formula & space group & functional & result & expt. \\
\hline
KV$_4$C$_2$O$_3$ & P6$_3$/mmc & r2SCAN meta-GGA & cell volume per atom 10 Å³/atom & - \\
BaS$_2$O$_7$ & P2/c & HSE06 hybrid DFT & total magnetic moment per atom 0.0 μ_B/atom & - \\
Ba6N3Br2Cl & P-3m1 & r2SCAN+rVV10 & volumetric mass density 5.19 g/cm^3; energy relative to the most stable decomposition products 0 meV/atom; cohesion energy 4.22 eV per atom & - \\
Be$_2$SiO$_4$ & I-4 & HSE06 hybrid DFT & ΔE$_f$ -2.8 eV per atom & Be2SiO4 (trigonal, R-3): formation enthalpy -2146 kJ/mol (298 K) \\
Ti$_2$FeRh$_5$B$_2$ & P4/mbm & r2SCAN meta-GGA & largest site-resolved magnetic moment 3.35 μB; μ$_{0M}$ 0.35 T; unsigned degree of spin polarisation at E$_F$ 50 %; ferromagnetic stabilization energy relative to the lowest competing magnetic order 13 meV per magnetic atom & saturation moment per atom 0.23 μB (5 K, at 7 T) \\
Y2Fe8Co9 & P6/mmm & r2SCAN meta-GGA & cell volume per atom 13 Å³/atom & - \\
CsCdSb & P6$_3$/mmc & r2SCAN+rVV10 & energy relative to the most stable decomposition products 18 meV/atom & - \\
Ba$_2$CoRuO$_6$ & P6$_3$mc & r2SCAN+U & volumetric mass density 6.68 g/cm^3 & - \\
Co$_2$OsPd$_2$ & P6$_3$/mmc & r2SCAN meta-GGA & largest site-resolved magnetic moment 2.01 μB; μ$_{0M}$ 0.00 T; unsigned degree of spin polarisation at E$_F$ 0.0 %; ferromagnetic stabilization energy relative to the lowest competing magnetic order -52.8 meV per magnetic atom & - \\
CuVO$_3$ & Pnma & r2SCAN+rVV10 & volumetric mass density 5.22 g/cm^3; cohesion energy 5.47 eV per atom & - \\
SiH$_3$F & P2$_1$/c & revPBE+D3 & total magnetic moment per atom 0.0 μ_B/atom & - \\
K2TiAt6 & P4/mnc & r2SCAN+rVV10 & cell volume per atom 41 Å³/atom & - \\